Computed values

We ran r2SCAN on HgSiS [Pmn2$_1$] (remark: without LO-TO splitting) and found that its top optical phonon is 384 cm⁻¹.
We ran r2SCAN on TiCoRhCu [F$\bar{4}$3m] and found that its net moment is 0.15 μB per atom.
We ran AM05 on HgZnSe$_2$ [R3m] and found that its energy of formation is -0.42 eV per atom.
When MgCdSi2As4 [I-4] is calculated with r2SCAN, the longitudinal speed of sound in a polycrystal is 5.104 km/s, the transverse speed of sound in a polycrystal is 2.793 km/s and the elastic Debye temperature is 323.1 K.
We ran r²SCAN+SOC on AgHf4N2S [P-6m2] and found that its density of states within about 0.2 eV of the Fermi level is 0.406 states/eV per atom.
We ran HSE06 on MgAgBi [P4/nmm] (remark: without LO-TO splitting) and found that its top optical phonon is 176 cm⁻¹.
We ran SCAN on Mg$_3$Zn$_2$O$_5$ [I4/mmm] and found that its calculated smallest direct gap is 3.817 eV.
We ran PBEsol on In$_3$S [R$\bar{3}$m] (at the lattice parameters of In$_3$Se) and found that its resistivity at 300 K is 37.3 μΩ cm.